DFT results

[HSE06 on r²SCAN geometries] amorphous Ga2O3, Ga atom (bonded to 5 O at 1.87 to 2.11 Å), undefected host, quenched structure no. 1 (remark: such values missed their lab check; a learned potential made the glass): ⁷¹Ga quadrupolar coupling constant C_Q = -15.4 MHz